HSE06 hybrid DFT gives N at the O position adjacent to an In vacancy in bixbyite indium sesquioxide (charge +1, spin 1/2, on the In site with 6 O at a mean 2.19 Å, about C1 symmetry, nucleus: In with 5 O at 2.08 to 2.22 Å, 3.43 Å from the atom with the most spin) (remark: this charge is never the stable one; the sign means little, as η is near 1) a C_Q(¹¹⁵In) of 145 MHz and a η of 0.93.
DD-PBE0 on HSE06 geometries gives Hf at the In position adjacent to Li at the Zn position in indium gallium zinc oxide (P2/m) (Ga and Zn ordered in rows, charge +1, spin 1/2, on the In site with 6 O at a mean 2.19 Å, about C1 symmetry, nucleus: In with 6 O at 2.16 to 2.23 Å, 4.63 Å from the atom with the most spin) a C_Q(¹¹⁵In) of 198 MHz and a Voronoi atomic spin population ρ of 0.000 electrons.